Calculated properties

Task: estimate the r²SCAN result for Pd7Tl (Fm-3m).
Answer: bulk modulus 167 GPa

Q: What does r²SCAN+rVV10 give for Hf2CSe MAX phase?
A: The bulk modulus is 173 GPa.